{"formula": "(0001)-oriented trigonal Au3NV2 surface", "sg": "#164", "xc": "PBEsol", "E_vac − E_F [eV]": 5.30}
{"formula": "Sc2TiN3", "sg": "P-3m1", "case": "(01-12) surface", "xc": "r2SCAN", "E_vac − E_F [eV]": 2.47}
{"formula": "(3 1 1)-oriented cubic AgHf3 surface", "sg": "#221", "xc": "r2SCAN", "E_vac − E_F [eV]": 3.69}
{"formula": "Ag3Ge5P6", "sg": "I-43m", "case": "(100) surface", "xc": "r2SCAN", "E_vac − E_F [eV]": 4.66}
{"formula": "(1 2 0)-oriented orthorhombic B4LaW surface", "sg": "#55", "xc": "r2SCAN", "E_vac − E_F [eV]": 2.73}
{"formula": "(1 0 1)-oriented orthorhombic AuCaGa surface", "sg": "#62", "xc": "r2SCAN", "E_vac − E_F [eV]": 2.96}
{"formula": "(2 0 1)-oriented tetragonal NZr2 surface", "sg": "#136", "xc": "PBEsol", "E_vac − E_F [eV]": 3.05}
{"formula": "(1 0 0)-oriented orthorhombic AlIrSi surface", "sg": "#41", "xc": "r2SCAN", "E_vac − E_F [eV]": 4.61}
{"formula": "epsilon-Ag3Sn", "sg": "Pmmn", "case": "(021) surface", "xc": "r2SCAN", "E_vac − E_F [eV]": 4.34}
{"formula": "(1 2 3)-oriented tetragonal Co2Ge4Os surface", "sg": "#88", "case": "NSP calculation", "xc": "r2SCAN", "E_vac − E_F [eV]": 4.65}
{"formula": "(01-11)-oriented trigonal O2PbTh2 surface", "sg": "#164", "xc": "r2SCAN", "E_vac − E_F [eV]": 3.26}
{"formula": "(20-21)-oriented hexagonal GeRh3Sn2 surface", "sg": "#189", "xc": "r2SCAN", "E_vac − E_F [eV]": 4.63}